Simulation summary

r²SCAN run on Pt2B (platinum boride) [No. 58], (010) facet, 13.9 Å thick film (remark: doubtful) finished: density of states N(E) averaged over approximately E_F ± 0.2 eV = 0.262 states/eV per atom
HSE06 run on Mo3Ge2Si4 [No. 139], (110) facet, 9.1 Å thick film finished: density of states N(E) averaged over approximately E_F ± 0.2 eV = 0.311 states/eV per atom